Calculations on triclinic C15H17IO3 [P-1] with r²SCAN+rVV10 yield a hole mass m_h at 8° off the b-axis of 5.2 mₑ, a valence-band hole effective mass at an angle of 13° to the reciprocal axis a* of 8.0 mₑ and a hole mass 14° off the ab-plane normal of 22 mₑ. With r²SCAN+rVV10, we obtain for monoclinic C12H9F6N4P [P21] a hole effective mass along [010] of 9.3 mₑ and a m_h* (3° from a) of 50 mₑ.